{"compound": "B3F12K2Na", "space_group": "#165", "method": "DFT-r2SCAN", "ε∞": 1.73}